Calculated properties

the gas-phase dissociative ionization e⁻ + SiFClBr → SiFCl + Br⁺ + 2 e⁻ by r2SCAN-D4//ωB97X-D3(BJ) (remark: not checked against measurements) -> 0 K thermochemical limit for the reaction 14.22 eV
gas-phase DEA channel TaCl4(OSiH3) + e⁻ → TaCl4⁻ + SiH3O by PBE0-D3(BJ)//ωB97X-D3(BJ) (remark: not checked against measurements; a ground state's spin is unsure) -> 0 K thermochemical limit for the reaction 2.81 eV